crystal; case; functional; remark; shortest W–N interatomic distance involving the solute [Å]; shortest W–Ru interatomic distance involving the solute [Å]; q_Bader of the W solute [e]; Hirshfeld-partitioned magnetic moment of solute W [μB]; V_Voronoi of the W solute [Å³]
W at the Ru(0001)/N-terminated WC-type TaN(0001) coincidence interface; most stable site, one solute atom per 1.01 nm², matched at 16:13 surface cells, rotated by 13.9°, TaN strained by 2.2% and 2.2%; DFT-r2SCAN; an idealized interface, with no sites tried inside the TaN; 2.05; 2.62; 1.35; 0.00; 12.4